Calculated properties

Calculations on Al₂BiLaO₆ (space group I-42m, No. 121) (+0.75% axial strain in the [100] direction) with LAK yield a theoretical smallest direct gap of 3.357 eV. With DFT-r2SCAN, we obtain for Hf3S4Se2 (space group P-3m1) (+1% biaxial strain in the (0001) plane) a theoretical smallest direct gap of 1.291 eV. Calculations on zirconium(IV) silicate (ZrSiO₄) (space group R-3m, No. 166) with PBE0@PBE yield a theoretical smallest direct gap of 6.263 eV. With DFT (LDA), we obtain for CdPbTe₂ (space group Cm, No. 8) a theoretical smallest direct gap of 1.007 eV. Calculations on a two-dimensional crystal of germanium(II) iodide (GeI₂) with PW91 yield a theoretical smallest direct gap of 2.548 eV. Calculations on ScGe2SbTe5 (space group P3m1) (+3% biaxial strain in the (0001) plane) with DFT (LDA) yield a theoretical smallest direct gap of 0.354 eV. Calculations on SnSiO4 (space group C2) with HSE06@PBE yield a theoretical smallest direct gap of 5.068 eV. Calculations on TiCuRbN₂ (space group P-4m2, No. 115) (-1.5% axial strain in the [100] direction) with TPSS yield a theoretical smallest direct gap of 1.263 eV.